DFT results

formula, space group, system, functional, result
orthorhombic AgBaSi, Immm, "(100) face, t_film = 6.7 Å", r²SCAN, E_vac − E_F 3.2 eV
orthorhombic CGa2Ta4, Pbam, "(100) face, t_film = 3.6 Å", GGA-PBEsol, density of states within about 0.2 eV of the Fermi energy 1.255 states/eV per atom
Mg3Zn2In, P4/mmm, "(110) surface, 9.2 Å film", r²SCAN, surface energy γ 0.8 J m-2
rhombohedral Au3Sr, R-3m, "(11-20) face, t_film = 4.7 Å", AM05, density of states within about 0.2 eV of the Fermi energy 0.377 states/eV per atom